DFT results

compound  case  method  remark  C_Q (e²qQ/h) of ⁶⁷Zn [MHz]  asymmetry parameter η of the electric field gradient tensor
a-InGaZnO4 at a low density of 5.53 g/cm³  Zn atom (bonded to 4 O; 3.01 Å from the defect) at interstitial H (charge -1; as H on metal; nearest metals Zn at 1.7 Å, Zn at 1.9 Å, Zn at 2.1 Å, Ga at 2.7 Å and Zn at 2.7 Å)  DFT-r2SCAN  such values missed their lab check; a learned potential made the glass; usually not the lowest form at this charge  29.8  0.60